compound & space group & system & theory & remark & result \\
\hline
Ag2HgBr2I2 & P2 & neutral Hg interstitial, 28-atom cell & GW (G0W0@HSE06) & - & theoretical energy gap between occupied and unoccupied states 2.132 eV \\
Mg$_{3}$Cd$_{3}$Hg$_{9}$PTe$_{14}$ & Cm & - & DFT-LDA & - & theoretical energy gap between occupied and unoccupied states 0.000 eV \\
stannite Cu$_{2}$HgGeS$_{4}$ & I$\bar{4}$2m & Pd$_{\mathrm{Hg}}$ center, 1 in 4 & r2SCAN+rVV10 & doubtful: the moment doesn't fit the electron count, so bands are partly filled on this k-mesh & theoretical energy gap between occupied and unoccupied states 0.000 eV \\
Ga7AlAs7Sb & R3m & neutral Al interstitial, 48-atom cell & WC & - & theoretical energy gap between occupied and unoccupied states 0.000 eV \\
Ag$_{2}$MnI$_{4}$ & P$\bar{4}$2m & Cu$_{\mathrm{Mn}}$ center, 1 in 4 & rVV10 & - & theoretical energy gap between occupied and unoccupied states 0.000 eV \\
Mg$_{3}$Se$_{2}$Te & Cc & Sb$_{\mathrm{Se}}$ center (site 1 of 2), 1 in 16 & SOGGA11-X & - & theoretical energy gap between occupied and unoccupied states 2.596 eV; total spin moment per cell 1 Bohr magnetons; highest spin moment of any atom 0.461 Bohr magnetons \\
Bi$_{10}$Se$_{3}$ & R$\bar{3}$m & P$_{\mathrm{Se}}$ center (3-fold site), 1 in 12 & r2SCAN+D3(BJ) & - & theoretical energy gap between occupied and unoccupied states 0.000 eV \\
CdHg$_{5}$Se$_{2}$Te$_{4}$ & Cm & - & rev-vdW-DF2 & - & theoretical energy gap between occupied and unoccupied states 0.000 eV \\
RbCrSnSe$_{4}$ & Pm & Vac$_{\mathrm{Se}}^{0}$ center (site 2 of 4), 28-atom cell & r2SCAN+rVV10 & doubtful: the moment doesn't fit the electron count, so bands are partly filled on this k-mesh & theoretical energy gap between occupied and unoccupied states 0.000 eV \\
Ga6AlN3P4 & R3m & neutral P vacancy (site 1 of 4), 42-atom cell & hybrid DFT (HSE06) & - & theoretical energy gap between occupied and unoccupied states 0.000 eV \\
InGa$_{5}$AlAs$_{7}$ & R3m & Vac$_{\mathrm{As}}^{0}$ center (site 4 of 7), 42-atom cell & DFT (PBEsol) & - & theoretical energy gap between occupied and unoccupied states 0.000 eV \\
Pb$_{6}$S$_{5}$Se & Pmmm & Sb$_{\mathrm{S}}$ center (site 3 of 3), 1 in 10 & CAM-B3LYP & - & theoretical energy gap between occupied and unoccupied states 0.000 eV \\